Computed values

Q: What does DFT-r2SCAN give for SrCu6P2 (space group P4/mmm)?
A: The unscreened plasma frequency is 4.91 eV, the rms Fermi velocity ⟨v_F²⟩^(1/2) is 7.62 ×10⁵ m/s, the ρ0λ product is 16.4 ×10⁻¹⁶ Ω m², the minimum plasma energy ħω_p is 4.33 eV, the ωp,max is 5.18 eV and the electrical resistivity times electron mean free path (ρ·λ) for transport along the best axis is 14.7 ×10⁻¹⁶ Ω m².

Q: What does DFT-r2SCAN give for BaScB12 (space group Fm-3m)?
A: The unscreened plasma frequency is 3.24 eV, the rms Fermi velocity ⟨v_F²⟩^(1/2) is 6.31 ×10⁵ m/s and the ρ0λ product is 29.9 ×10⁻¹⁶ Ω m².

Q: What does DFT-r2SCAN give for cubic AuTi3C (space group Pm-3m)?
A: The unscreened plasma frequency is 2.84 eV, the rms Fermi velocity ⟨v_F²⟩^(1/2) is 3.47 ×10⁵ m/s and the ρ0λ product is 21.7 ×10⁻¹⁶ Ω m².

Q: What does DFT-r2SCAN give for orthorhombic CrZrGe (space group Pnma)?
A: The unscreened plasma frequency is 2.71 eV, the rms Fermi velocity ⟨v_F²⟩^(1/2) is 2.80 ×10⁵ m/s, the ρ0λ product is 20.1 ×10⁻¹⁶ Ω m², the minimum plasma energy ħω_p is 1.48 eV, the ωp,max is 4.21 eV and the electrical resistivity times electron mean free path (ρ·λ) for transport along the best axis is 8.70 ×10⁻¹⁶ Ω m².

Q: What does DFT-r2SCAN give for Ca2Pt3AlSi4 (space group P-4m2)?
A: The unscreened plasma frequency is 5.17 eV, the rms Fermi velocity ⟨v_F²⟩^(1/2) is 7.27 ×10⁵ m/s, the ρ0λ product is 13.8 ×10⁻¹⁶ Ω m², the minimum plasma energy ħω_p is 3.92 eV, the ωp,max is 5.69 eV and the electrical resistivity times electron mean free path (ρ·λ) for transport along the best axis is 11.8 ×10⁻¹⁶ Ω m².

Task: estimate the DFT-r2SCAN result for tetragonal AgIr5La8 (space group I-4).
Answer: unscreened plasma frequency 1.54 eV, rms Fermi velocity ⟨v_F²⟩^(1/2) 3.32 ×10⁵ m/s, ρ0λ product 75.8 ×10⁻¹⁶ Ω m², minimum plasma energy ħω_p 1.37 eV, ωp,max 1.61 eV and electrical resistivity times electron mean free path (ρ·λ) for transport along the best axis 71.7 ×10⁻¹⁶ Ω m²

Q: What does DFT-r2SCAN give for tetragonal InAg2Sc3 (space group P4/mmm)?
A: The unscreened plasma frequency is 4.04 eV, the rms Fermi velocity ⟨v_F²⟩^(1/2) is 4.24 ×10⁵ m/s, the ρ0λ product is 13.6 ×10⁻¹⁶ Ω m², the minimum plasma energy ħω_p is 3.58 eV, the ωp,max is 4.25 eV and the electrical resistivity times electron mean free path (ρ·λ) for transport along the best axis is 12.6 ×10⁻¹⁶ Ω m².

Task: estimate the r2SCAN+rVV10 result for orthorhombic SiTe3 (space group Pnma).
Answer: unscreened plasma frequency 0.51 eV, rms Fermi velocity ⟨v_F²⟩^(1/2) 2.19 ×10⁵ m/s, ρ0λ product 457 ×10⁻¹⁶ Ω m², minimum plasma energy ħω_p 0.38 eV, ωp,max 0.59 eV and electrical resistivity times electron mean free path (ρ·λ) for transport along the best axis 379 ×10⁻¹⁶ Ω m²

Task: estimate the DFT-r2SCAN result for orthorhombic CoSrN (space group Pnma).
Answer: unscreened plasma frequency 2.88 eV, rms Fermi velocity ⟨v_F²⟩^(1/2) 5.06 ×10⁵ m/s, ρ0λ product 30.7 ×10⁻¹⁶ Ω m², minimum plasma energy ħω_p 0.29 eV, ωp,max 4.97 eV and electrical resistivity times electron mean free path (ρ·λ) for transport along the best axis 10.4 ×10⁻¹⁶ Ω m²

Task: estimate the DFT-r2SCAN result for tetragonal AlPt6Nb (space group P4/mmm).
Answer: unscreened plasma frequency 1.99 eV, rms Fermi velocity ⟨v_F²⟩^(1/2) 3.30 ×10⁵ m/s, ρ0λ product 45.0 ×10⁻¹⁶ Ω m², minimum plasma energy ħω_p 1.94 eV, ωp,max 2.09 eV and electrical resistivity times electron mean free path (ρ·λ) for transport along the best axis 39.6 ×10⁻¹⁶ Ω m²

Q: What does DFT-r2SCAN give for Co3Ru (space group P-6m2)?
A: The unscreened plasma frequency is 5.28 eV, the rms Fermi velocity ⟨v_F²⟩^(1/2) is 4.48 ×10⁵ m/s, the ρ0λ product is 8.26 ×10⁻¹⁶ Ω m², the minimum plasma energy ħω_p is 2.26 eV, the ωp,max is 6.26 eV and the electrical resistivity times electron mean free path (ρ·λ) for transport along the best axis is 5.97 ×10⁻¹⁶ Ω m².

Task: estimate the DFT-r2SCAN result for tetragonal Zn2Rh4VHf (space group P4/mmm).
Answer: unscreened plasma frequency 2.51 eV, rms Fermi velocity ⟨v_F²⟩^(1/2) 2.95 ×10⁵ m/s, ρ0λ product 26.2 ×10⁻¹⁶ Ω m², minimum plasma energy ħω_p 2.38 eV, ωp,max 2.76 eV and electrical resistivity times electron mean free path (ρ·λ) for transport along the best axis 23.0 ×10⁻¹⁶ Ω m²

Q: What does DFT-r2SCAN give for La2Pt3Sn5 (space group Cmc21)?
A: The unscreened plasma frequency is 1.75 eV, the rms Fermi velocity ⟨v_F²⟩^(1/2) is 3.29 ×10⁵ m/s, the ρ0λ product is 58.0 ×10⁻¹⁶ Ω m², the minimum plasma energy ħω_p is 1.38 eV, the ωp,max is 1.96 eV and the electrical resistivity times electron mean free path (ρ·λ) for transport along the best axis is 48.4 ×10⁻¹⁶ Ω m².

Q: What does r2SCAN+rVV10 give for La3BiTe2 (space group Immm)?
A: The unscreened plasma frequency is 4.14 eV, the rms Fermi velocity ⟨v_F²⟩^(1/2) is 6.47 ×10⁵ m/s, the ρ0λ product is 19.0 ×10⁻¹⁶ Ω m², the minimum plasma energy ħω_p is 3.96 eV, the ωp,max is 4.29 eV and the electrical resistivity times electron mean free path (ρ·λ) for transport along the best axis is 18.2 ×10⁻¹⁶ Ω m².

Q: What does DFT-r2SCAN give for tetragonal GaNi3La2Ge4 (space group P-4m2)?
A: The unscreened plasma frequency is 4.28 eV, the rms Fermi velocity ⟨v_F²⟩^(1/2) is 5.32 ×10⁵ m/s, the ρ0λ product is 15.2 ×10⁻¹⁶ Ω m², the minimum plasma energy ħω_p is 2.46 eV, the ωp,max is 4.95 eV and the electrical resistivity times electron mean free path (ρ·λ) for transport along the best axis is 11.6 ×10⁻¹⁶ Ω m².

Q: What does DFT-r2SCAN give for tetragonal Au3Pd4Mg (space group I4/mmm)?
A: The unscreened plasma frequency is 4.82 eV, the rms Fermi velocity ⟨v_F²⟩^(1/2) is 6.32 ×10⁵ m/s, the ρ0λ product is 15.3 ×10⁻¹⁶ Ω m², the minimum plasma energy ħω_p is 4.58 eV, the ωp,max is 4.93 eV and the electrical resistivity times electron mean free path (ρ·λ) for transport along the best axis is 14.0 ×10⁻¹⁶ Ω m².